Calculated properties

HSE06 ΔSCF on r²SCAN+rVV10 geometries run on α-cristobalite SiO2(101) with 4.9 single silanols per nm², C atom (in C5H7HfO2; bonded to H, 2 C and Hf; one of 5 alike) of the adsorbed product of the step O-Hf(C5H5)(NMe2)(OH)* + H2O → O-Hf(C5H5)(OH)2* + HNMe2 (earlier: HfCp(NMe2)3 binds at O-H and loses NMe2 as HNMe2, then H2O replaces the grafted group's NMe2 with OH, releasing HNMe2), coverage 0.61 per nm² (remark: its lab check passed, but had no case like this; the product may have lower forms) finished: core-level C 1s binding energy (from the vacuum level of the adsorbate-free surface, calibrated to one measured line) = 290.62 eV